Computed values

[PBEsol on r²SCAN geometries] AlRu (Pm-3m), Hf on Al's site at the antiphase boundary on (110), R = 1/2[1-11], after in-plane sliding away from the ideal structure (remark: not checked against measurements): segregation energy at the site closest to the fault plane (negative = bound) = -0.039 eV
[r²SCAN (VASP)] Ge (Fd-3m), Sb on Ge's site at the coherent twin boundary on (111), charge 0, with its carrier, as in a heavily doped crystal (remark: not checked against measurements): segregation energy at the site closest to the fault plane (negative = bound) = -0.057 eV
[BEEF-vdW on rescaled rev-vdW-DF2 geometries] C in place of one W atom 1.2 Å below the Si-terminated tetragonal WSi2(112) surface, C relaxes off the site (remark: the same calculation in rev-vdW-DF2 missed its lab check on pure metals; a host atom moved far off its site; metastable, as a structure with a displaced host atom lies lower; reference state: metastable, as a structure with a displaced host atom lies lower): E_seg (vs. equivalent site 5.1 Å deep, negative when this site is preferred) = -1.83 eV
[rev-vdW-DF2] In substituting for one Ni atom at a depth of 0.3 Å in Ni/Si-terminated NiSi(111), cell edges b₀ < a₀ < c₀, In sits off the site in the optimized structure (remark: this method missed its lab check on pure metals; metastable, as the impurity lies lower away from the site; reference state: metastable, as a structure with a displaced host atom lies over 1 eV lower): E_seg (vs. equivalent site 4.0 Å deep, negative when this site is preferred) = -2.65 eV